DFT results

HfZrRu2Sb2 (space group P-4m2, tetragonal), +2.4% uniaxial deformation along [110], cell otherwise fixed by HSE -> N(E) within ~0.2 eV of E_F 1.029 states/eV per atom, energy difference ΔE with respect to the unstrained lattice 8.121 meV per atom, applied uniaxial stress (σ > 0 for tension) 5.206 GPa
Na2InAlSe2S2 (space group C2, monoclinic) by GGA-PBEsol -> formation enthalpy -0.97 eV per atom